DFT results

Neutral antisite germanium on the rhodium sublattice (site 2 of 3) in Sr2MgRh4Ge3 [P-4m2] (30-atom cell) was studied in optPBE-vdW, where its density of states within about 0.4 eV of the Fermi level equals 0.467 states/eV per atom. Within LDA, PdCuTe4 [P2/m] is found to have a density of states within about 0.4 eV of the Fermi level of 0.535 states/eV per atom. Within r2SCAN+SOC, Mg2NbRh4In [P4/mmm] is found to have a density of states within about 0.4 eV of the Fermi level of 0.308 states/eV per atom. Within HSE06, Sb substituting for W in W2MoReS8 [Imm2] (1 in 4) (remark: doubtful: the average over energy may be far from the value at the Fermi level itself, and can even change the other way) is found to have a density of states within about 0.4 eV of the Fermi level of 0.229 states/eV per atom. Within optB88-vdW, NbMo3 [Immm] is found to have a density of states within about 0.4 eV of the Fermi level of 0.548 states/eV per atom. Within LDA+SOC, Hf substituting for Ca in CaLaAl2Si2 [P-3m1] (1 in 4) is found to have a density of states within about 0.4 eV of the Fermi level of 0.378 states/eV per atom. Within r2SCAN-L, a neutral carbon vacancy defect (site 1 of 2) in Hf4C3Ge [P63/mmc] (48-atom cell) is found to have a density of states within about 0.4 eV of the Fermi level of 0.267 states/eV per atom. A neutral aluminum vacancy defect (site 3 of 3) in NbRu5NiAl5 [I-4m2] (24-atom cell) was studied in HSE06, where its density of states within about 0.4 eV of the Fermi level equals 0.406 states/eV per atom. Within r2SCAN, MoSi2-type Cr2Al is found to have a density of states within about 0.4 eV of the Fermi level of 0.718 states/eV per atom. IrNi2AgO6 [R3] was studied in PBEsol, where its density of states within about 0.4 eV of the Fermi level equals 0.706 states/eV per atom, its spin polarisation near the Fermi level equals -9.85 % and its largest spin moment on one atom equals 1.025 μB. Within rev-vdW-DF2, bromine at the selenium position in Hf6CoSe2 [P31m] (1 in 6) is found to have a density of states within about 0.4 eV of the Fermi level of 0.650 states/eV per atom. Within HSE06, a neutral hafnium vacancy defect (site 1 of 3) in YHf5N6 [C2/m] (36-atom cell) is found to have a density of states within about 0.4 eV of the Fermi level of 0.175 states/eV per atom. Within r2SCAN, As substituting for P in BaIr8P4 [P-1] (1 in 8) is found to have a density of states within about 0.4 eV of the Fermi level of 0.393 states/eV per atom. A neutral tantalum self-interstitial in TaMoSSe3 [P3m1] (48-atom cell) was studied in LAK, where its density of states within about 0.4 eV of the Fermi level equals 0.316 states/eV per atom. Lanthanum at the yttrium position in Mg3Y3Pt2Al [P31m] (1 in 9) was studied in LDA, where its density of states within about 0.4 eV of the Fermi level equals 0.689 states/eV per atom. Within rev-vdW-DF2, ordered Hf0.5Ti2.5VN2 [Pm] is found to have a density of states within about 0.4 eV of the Fermi level of 0.580 states/eV per atom. PdRh2PtAg2 [C2/m] was studied in BEEF-vdW, where its density of states within about 0.4 eV of the Fermi level equals 1.357 states/eV per atom and its energy of mixing from RhPtAg and PdRhAg in the P2/m structure equals -1.961 meV/atom. Within PBEsol, a neutral Rh-on-Ga antisite (next to 3 Pd, 2 Rh and 6 Ti) in Ti2RhPdGa2 [P-6m2] (36-atom cell) is found to have a density of states within about 0.4 eV of the Fermi level of 0.619 states/eV per atom. FeIrRhPd [P4mm] was studied in r2SCAN, where its density of states within about 0.4 eV of the Fermi level equals 0.930 states/eV per atom and its largest spin moment on one atom equals 3.221 μB. Within r2SCAN, neutral antisite iodine on the bismuth sublattice in YbBi2O4I [P4/mmm] (32-atom cell) (remark: doubtful) is found to have a density of states within about 0.4 eV of the Fermi level of 1.770 states/eV per atom. Al4Zr2C5 [R-3m] was studied in LDA, where its density of states within about 0.4 eV of the Fermi level equals 0.166 states/eV per atom. Ti2V2Mn [Fmmm] was studied in r2SCAN, where its density of states within about 0.4 eV of the Fermi level equals 1.166 states/eV per atom. A neutral zirconium vacancy defect (site 1 of 2) in ordered Hf0.5Zr0.5SeTe [P3m1] (48-atom cell) was studied in HISS (remark: doubtful: the cell, or its vacuum, may be too small for this result), where its density of states within about 0.4 eV of the Fermi level equals 0.092 states/eV per atom. Within HSE06, a neutral rhodium vacancy defect (site 1 of 4) in Rh8Pt3 [C2/m] (33-atom cell) is found to have a density of states within about 0.4 eV of the Fermi level of 0.978 states/eV per atom. BaHg2 [Imma] was studied in HSEsol, where its density of states within about 0.4 eV of the Fermi level equals 0.597 states/eV per atom. Within HSE06, a neutral C vacancy (next to 6 Hf) in Hf3Zr2C4N [R-3m] (30-atom cell) is found to have a density of states within about 0.4 eV of the Fermi level of 0.172 states/eV per atom. Within HSE06, a neutral silicon vacancy defect (site 5 of 5) in ordered MoGe0.75Si1.25 [P4mm] (48-atom cell) is found to have a density of states within about 0.4 eV of the Fermi level of 0.207 states/eV per atom. hexagonal WC [P-6m2] was studied in r2SCAN+rVV10, where its density of states within about 0.4 eV of the Fermi level equals 0.147 states/eV per atom. Aluminum at the platinum position in Pt3In7 [Im-3m] (1 in 12) was studied in r2SCAN+rVV10, where its density of states within about 0.4 eV of the Fermi level equals 0.203 states/eV per atom. Within r2SCAN, La5YAs6 [C2/m] is found to have a density of states within about 0.4 eV of the Fermi level of 0.086 states/eV per atom. AlIn2N2Sb [Cm] was studied in HSE06, where its density of states within about 0.4 eV of the Fermi level equals 0.089 states/eV per atom. Iron at the cobalt position (site 1 of 4) in Co4Si5 [P21/m] (1 in 16) was studied in r2SCAN, where its density of states within about 0.4 eV of the Fermi level equals 0.373 states/eV per atom.